HSE06 run on GeSi5N8 [I-4], neutral vacant N site (next to 3 Si), 28-atom cell finished: average outward displacement of the defect's nearest neighbors = -0.042 Å, largest displacement of a host atom = 0.169 Å
HSE06 run on AgGaBr2I2 [P1], neutral Ga-on-Ag antisite, 30-atom cell finished: average outward displacement of the defect's nearest neighbors = 0.220 Å, largest displacement of a host atom = 0.833 Å
r2SCAN run on ScRuNiSi2 [I-4m2], neutral vacant Ni site, 25-atom cell finished: average outward displacement of the defect's nearest neighbors = -0.213 Å, largest displacement of a host atom = 0.220 Å
r2SCAN run on ScRh2Si [I4/mmm], neutral Rh-on-Si antisite, 32-atom cell finished: average outward displacement of the defect's nearest neighbors = 0.008 Å, largest displacement of a host atom = 0.266 Å
r2SCAN run on Ta3W3Mo2 [P-1], neutral Mo-on-Ta antisite (next to 8 W), 32-atom cell finished: average outward displacement of the defect's nearest neighbors = -0.024 Å, largest displacement of a host atom = 0.025 Å
r2SCAN run on GaBAsSb [Pmm2], neutral vacant As site, 32-atom cell (remark: doubtful: a label or description may not fit the structure that was computed) finished: average outward displacement of the defect's nearest neighbors = -0.643 Å, largest displacement of a host atom = 2.472 Å
r2SCAN run on ScHfGa6 [P4/mmm], neutral Ga vacancy (next to 8 Ga, 2 Hf and 2 Sc), 32-atom cell finished: average outward displacement of the defect's nearest neighbors = -0.048 Å, largest displacement of a host atom = 0.114 Å
r2SCAN run on CeNi2P2 [I4/mmm], neutral vacant Ce site, 25-atom cell finished: average outward displacement of the defect's nearest neighbors = -0.014 Å, largest displacement of a host atom = 0.030 Å
r2SCAN run on CuGaCl2I2 [P1], neutral vacant Cu site, 36-atom cell finished: average outward displacement of the defect's nearest neighbors = 0.075 Å, largest displacement of a host atom = 0.297 Å
r2SCAN run on Pb2SSe [P4/mmm], neutral Se-on-S antisite, 32-atom cell finished: average outward displacement of the defect's nearest neighbors = 0.048 Å, largest displacement of a host atom = 0.050 Å
r2SCAN run on SrSnO3 (strontium stannate) [C2221], neutral vacant Sr site (5-fold site), 40-atom cell finished: average outward displacement of the defect's nearest neighbors = 0.185 Å, largest displacement of a host atom = 0.544 Å
r2SCAN run on Sr2Ru3O8 [C2/m], neutral vacant Sr site, 26-atom cell (remark: doubtful) finished: average outward displacement of the defect's nearest neighbors = 0.104 Å, largest displacement of a host atom = 0.169 Å